Computed values

* AlBO5V in P-1: r2SCAN+U formation enthalpy -2.81 eV atom⁻¹
* Si2O3F2 in P321: r2SCAN average volume per atom 15.3 Å3/atom
* brannerite-type MgO6V2(001) surface: r2SCAN E_vac − E_VBM 7.42 eV
* CInLu3 in Pm-3m: r2SCAN formation enthalpy -0.71 eV atom⁻¹